Calculated properties

- Si4Ge3C (P-43m): DFT (PBEsol) formation energy 0.2 eV atom⁻¹
- ordered W0.5Mo0.5O2 (Cm): DFT (LDA) (remark: doubtful: it includes the strain energy of another functional's geometry) formation energy -2.4 eV atom⁻¹
- CdHgGa2Al2Te8 (C2): DFT (PBEsol) formation energy -0.3 eV atom⁻¹
- MoSTe (Cm): DFT (LDA) (remark: doubtful: it includes the strain energy of another functional's geometry) formation energy -0.7 eV atom⁻¹
- rock-salt SnSe (Fm-3m): SCAN formation energy -0.4 eV atom⁻¹; vs experiment: SnSe (Pnma): formation enthalpy -88.7 kJ/mol (298.15 K)
- Ca3P2O8 (R-3m): DFT (LDA) (remark: doubtful: it includes the strain energy of another functional's geometry) formation energy -3.2 eV atom⁻¹; vs experiment: Ca3P2O8 (beta, R3c): formation enthalpy -4120.8 kJ/mol (298.15 K)
- AsI3 (R-3): PBE+D3(BJ) formation energy -0.5 eV atom⁻¹; vs experiment: formation enthalpy -57.32 kJ/mol, or -0.14852 eV/atom (298 K)
- In3GaAlP4As (Cm): DFT (LDA) (remark: doubtful: it includes the strain energy of another functional's geometry) formation energy -0.3 eV atom⁻¹
- ordered Mg0.25Cd0.75Te (R3m): DFT (LDA) (remark: doubtful: it includes the strain energy of another functional's geometry) formation energy -0.4 eV atom⁻¹
- ordered PtS0.5Se1.5 (P2/m), two-dimensional (2D) nanosheet, 1L: PET-OMat-S (machine-learned potential) (remark: doubtful: it includes the strain energy of another functional's geometry) formation energy -0.4 eV atom⁻¹
- TiTaO4 (I41md): r²SCAN+rVV10 formation energy -3.2 eV atom⁻¹
- Sc2VN3 (P-3m1): PET-OMat-S (machine-learned potential) formation energy -1.7 eV atom⁻¹
- Li9Ge4 (P63/mmc): DFT (r2SCAN) (remark: doubtful: it includes the strain energy of another functional's geometry) formation energy -0.4 eV atom⁻¹
- InAlPSb (Pm): PET-OMat-S (machine-learned potential) formation energy -0.2 eV atom⁻¹
- Sn2SiGeO8 (P1): SevenNet-0 (machine-learned potential) formation energy -1.8 eV atom⁻¹
- MnMoN2 (P63/mmc): MACE-MPA-0 (machine-learned potential) formation energy -0.4 eV atom⁻¹
- Ni8Ag2Cu2Sn3Sb (I4/mmm): PET-OMat-S (machine-learned potential) formation energy -0.1 eV atom⁻¹
- ZnCuSi2O6 (Cm): DFT (r2SCAN) (remark: doubtful: it includes the strain energy of another functional's geometry) formation energy -2.0 eV atom⁻¹
- Ca2AuN (Cmcm): DFT (PBEsol) formation energy -0.8 eV atom⁻¹
- Ag3AsO4 (P-43n): DFT (PBE) (remark: doubtful) formation energy -0.6 eV atom⁻¹; vs experiment: formation enthalpy -634 kJ/mol (cubic, 298 K)
- Sc3In2GaN6 (P2/m): DFT (PBE) (remark: doubtful: it includes the strain energy of another functional's geometry) formation energy -0.8 eV atom⁻¹
- Si3GeSn2 (Imm2): RPBE (remark: doubtful: it includes the strain energy of another functional's geometry) formation energy 0.1 eV atom⁻¹
- LaLuAl2O6 (Imm2): DFT (PBEsol) formation energy -3.4 eV atom⁻¹
- CsK3Ag2SbBi (Pm): DFT (LDA) (remark: doubtful: it includes the strain energy of another functional's geometry) formation energy -0.3 eV atom⁻¹
- Zr2GeSiO8 (I-4): DFT (PBEsol) formation energy -2.9 eV atom⁻¹
- ordered Li2Se0.25S0.75 (Pm-3m): DFT (PBEsol) formation energy -1.3 eV atom⁻¹
- KY2AgO4 (C2/m): DFT (PBEsol) formation energy -2.5 eV atom⁻¹
- Hf2SnGeSi4O16 (P-4m2): SevenNet-l3i5 (machine-learned potential) formation energy -2.5 eV atom⁻¹
- ordered Al0.5Ga0.5P (Cm): r²SCAN+D3(BJ) (remark: doubtful: it includes the strain energy of another functional's geometry) formation energy -0.6 eV atom⁻¹
- ordered Hf0.5Zr0.5Se2 (C2/m), two-dimensional (2D) nanosheet, 1L: DFT (PBE) (remark: doubtful: it includes the strain energy of another functional's geometry) formation energy -1.3 eV atom⁻¹
- InAlGa2O6 (R3): PBE+D3(BJ) (remark: doubtful: it includes the strain energy of another functional's geometry) formation energy -2.1 eV atom⁻¹
- Sn2GeSe6 (C2/m): rev-vdW-DF2 formation energy -0.3 eV atom⁻¹